DFT results

Al2AsSb(11-20) slab (R3m, no. 160), 6.3 Å thin film | SCAN (remark: doubtful: it includes the strain energy of another functional's geometry) | surface energy σ: 0.8 J m⁻²
Ti3Se4(0001) slab (P63/m, no. 176), 3.6 Å thin film | SevenNet-l3i5 (machine-learned potential) | surface energy σ: 0.5 J m⁻²
AgS(010) slab (C2/c, no. 15), 6.4 Å thin film | PET-MAD-S 1.6 (machine-learned potential) | surface energy σ: 0.9 J m⁻²
NiFe(100) slab (P4/nmm, no. 129), 7.5 Å thin film | MACE-MPA-0 (machine-learned potential) | surface energy σ: 2.6 J m⁻²